Computed values

According to r²SCAN, a gadolinium substitutional on lanthanum in orthorhombic La₂Cu₂O₅ (Pbam, no. 55) (1 in 8) (remark: doubtful) has a total spin moment ms of the cell of 3.078 μ_B.